| crystal | symmetry | system | functional | result | experiment |
|---|---|---|---|---|---|
| NaPtO6I | P312 | - | r2SCAN meta-GGA | ρ 6.212 g cm⁻³; mean nearest-neighbour (NN) spacing 1.976 angstrom; unit cell dimension a 5.168 angstrom; unit-cell edge length c 5.096 angstrom; mean distance between the sodium site and the 6 closest atoms 2.402 angstrom | - |
| Pb2Zn2BiSbF2 | P4mm, No. 99 | - | r2SCAN meta-GGA | ρ 8.509 g cm⁻³; mean nearest-neighbour (NN) spacing 2.661 angstrom; unit cell dimension a 4.247 angstrom; unit-cell edge length c 9.886 angstrom; mean distance between the lead site and the 4 closest atoms 2.566 angstrom | - |
| CuGaSe2 (CGSe) | P-4m2, No. 115 | - | r2SCAN meta-GGA | ρ 5.542 g cm⁻³; mean nearest-neighbour (NN) spacing 2.408 angstrom; unit cell dimension a 3.932 angstrom; unit-cell edge length c 5.644 angstrom; mean distance between the gallium site and the 4 closest atoms 2.444 angstrom | CuGaSe2 (chalcopyrite, I-42d): density 5.57 g/cm³ (X-ray density, X-ray diffraction) |
| SrAlF6 | Fm-3m, No. 225 | +1.2% biaxial strain in the (001) plane | r2SCAN meta-GGA | ρ 2.499 g cm⁻³; mean nearest-neighbour (NN) spacing 1.873 angstrom; shortest F–X distance (X in the first shell) 1.789 angstrom; first-shell F bond distance (max.) 1.803 angstrom; εzz (z normal to the (001) plane) -0.281 % | - |